DFT results

HfZrO4 (Pmmn), (010) surface, 5.4 Å film
functional: PBE0@PBE
ionization potential: 6.20 eV

NbP (P-6m2), (11-20) surface, 9.9 Å film
functional: DFT (LDA)
density of electronic states g(E) within roughly 0.2 eV on either side of the Fermi level: 0.598 states/eV per atom

B₆P (boron subphosphide) (#166), (0001) face, 7.9 Å thick film
functional: hybrid DFT (HSE06)
calculated lowest direct band-gap energy E_dir: 2.160 eV

Ti₂C (dititanium carbide) (#227), B at the C position, x_B = 25%
functional: DFT (LDA)
density of electronic states g(E) within roughly 0.4 eV on either side of the Fermi level: 0.583 states/eV per atom

CaHF (calcium hydride fluoride) (#216), (110) face, 11.6 Å thick film
functional: DFT (r2SCAN)
calculated lowest direct band-gap energy E_dir: 4.888 eV

ordered GeS₀.₇₅Se₁.₂₅ (#5), (100) face, 10.2 Å thick film
functional: DFT (PBE)
mean distance to the closest neighbouring atom: 2.315 Å
distance between the top and bottom atomic planes of the slab: 10.30 Å
minimum atomic pair distance r_min: 2.228 Å

LaMnAs (#129)
functional: DFT (LDA)
calculated E_gap: 0.00 eV

SiGe (Cm), In substituting for Si (site 3 of 5), 1 in 15
functional: DFT (PBE)
unit cell dimension a: 13.26 Å
lattice constant b: 3.986 Å
c-axis length: 9.780 Å
average bond length at the dopant site (4 nearest neighbors): 2.571 Å
change in average atomic volume: 2.094 %

Mg₃Au, (0001) slab, ~13 Å thick
functional: DFT (PBE)
unit cell dimension a: 4.697 Å
mean distance to the closest neighbouring atom: 2.770 Å
geometric thickness (center to center of the outermost atoms): 11.31 Å

CaHfNi₁₀ (#191), Cd at the Ni position (site 1 of 3), x_Cd = 10%
functional: DFT (PBE)
density of electronic states g(E) within roughly 0.4 eV on either side of the Fermi level: 0.986 states/eV per atom
spin polarization P close to the Fermi level: -20.40 %
largest local spin magnetic moment μ_spin: 0.253 μB

NaNO2 (Imm2), (010) surface, 8.2 Å film
functional: DFT (PBE)
surface energy γ: 0.32 J/m^2

In₅AlSb₆ (#25), neutral vacant Sb site (site 2 of 4), 24-site supercell
functional: DFT (PBEsol)
remark: doubtful
net μ_spin per cell: 0.087 μB
largest local spin magnetic moment μ_spin: 0.008 μB

MgFeB₄ (#191), (112̄0) face, 6.0 Å thick film
functional: DFT (PBE)
density of electronic states g(E) within roughly 0.2 eV on either side of the Fermi level: 0.343 states/eV per atom
spin polarization P close to the Fermi level: -18.74 %
largest local spin magnetic moment μ_spin: 0.894 μB

α-tin monoxide (#129), freestanding sheet, 4 layers thick
functional: PBE+D3
ionization potential: 4.18 eV
observed: SnO (P4/nmm): ionisation energy 4.65 eV (film, p-type, measured in air, photoelectron spectroscopy in air)

NaMnSb (#129), (100) face, 4.3 Å thick film
functional: MACE-MPA-0 (machine-learned potential)
remark: not the ground state
surface energy γ: 0.55 J/m^2

WSSe, neutral vacant W site in a sheet, 36-site supercell
functional: hybrid DFT (HSE06)
remark: doubtful
electron affinity χ: 5.33 eV

ReO3-type aluminum fluoride, neutral H interstitial, 32-atom simulation cell, Al-rich chemical potentials
functional: PET-OMat-S (machine-learned potential)
formation energy: 2.52 eV

FeC₂N₂Te₂ (#12), freestanding sheet, 1 monolayer
functional: rev-vdW-DF2
ionization potential: 4.62 eV

In₄GaAlAs₂P₄ (#8)
functional: LAK
enthalpy of mixing ΔH_mix from the Cm end members In₄GaAlAs₆ and In₄GaAlP₆: 7.623 meV per atom

In3AlN4 (Pm)
functional: DFT (PBE)
atomic volume: 14.5 Å^3/atom

Zn₂GeSiN₄ (#7), neutral vacant N site (site 2 of 4), 32-site supercell
functional: revPBE+D3
net μ_spin per cell: 1 μB
largest local spin magnetic moment μ_spin: 0.303 μB

In₂AlP₂As (#156), (112̄0) face, 8.3 Å thick film
functional: HSE06@PBE
calculated lowest direct band-gap energy E_dir: 2.007 eV

BaPd2P2 (P4/mmm), La substituting for Ba, 25% La
functional: DFT (LDA)
density of electronic states g(E) within roughly 0.4 eV on either side of the Fermi level: 0.362 states/eV per atom

α-LiH₂N (#82), neutral vacant Li site (4-fold site), 32-site supercell
functional: DFT (LDA)
net μ_spin per cell: 0.998 μB
largest local spin magnetic moment μ_spin: 0.071 μB